Q: What does EAM (force field) give for tetragonal FeCo3Ni12 (P4/mmm)?
A: The bulk modulus is 175 GPa.